Computed values

crystal	symmetry	case	method	remark	maximum zone-center phonon frequency (no LO-TO splitting) [cm^-1]
AlB<sub>4</sub>As<sub>5</sub>	R3m, #160	-	PET-MAD-S 1.6 (machine-learned potential)	without LO-TO splitting	673
MgSnSe<sub>2</sub>	R-3m, #166	-	PBEsol	without LO-TO splitting	226
Zr<sub>2</sub>SrBaO<sub>6</sub>	I-42m, #121	-	rigid-ion Morse (force field)	without LO-TO splitting	943
alpha-lanthanum dicarbide	-	pressure: 4 GPa	PBE	without LO-TO splitting	1656
Lu (lutetium)	P6<sub>3</sub>/mmc, #194	-	r2SCAN	doubtful: the pseudopotential, basis or grid may have caused an error; without LO-TO splitting	129
NbHfO4	Cmmm	-	PBE	without LO-TO splitting	735
NbTiCrN<sub>3</sub>	P3m1, #156	-	PET-OMat-S (machine-learned potential)	without LO-TO splitting	567
Sc3AlN4	Cmmm	+1% uniaxial strain along [001]	PBEsol	without LO-TO splitting	688
CaF2-type nickel disilicide	-	-	optB88-vdW	without LO-TO splitting	303
GeS (germanium monosulfide)	-	two-dimensional crystal	PBEsol	without LO-TO splitting	337
Cu<sub>4</sub>BN<sub>2</sub>Cl	P4/mmm, #123	-	PBEsol	without LO-TO splitting	1372
PtNbSiP	P4/nmm, #129	-	MACE-MPA-0 (machine-learned potential)	without LO-TO splitting	303